Sc₂Pt₈GaSb (R3m, No. 160), at 3 GPa by DFT-PBEsol -> unit-cell edge length a 5.233 angstrom, cell parameter along the c axis 25.89 angstrom, density 14.95 g cm⁻³, mean nearest-neighbor separation 2.689 angstrom
Sr₃Hf₂SnO₉ (P3̄m1, No. 164) by SevenNet-0 (machine-learned potential) (remark: without LO-TO splitting) -> highest-frequency Γ mode without LO–TO splitting 805 cm⁻¹
CdSnSb₂ (R3m, No. 160) by PET-OMAD-S (machine-learned potential) -> bulk modulus K 41 GPa
CdGePAs (R3m) by PET-OMAD-S (machine-learned potential) -> formation energy per atom 0.1 eV per atom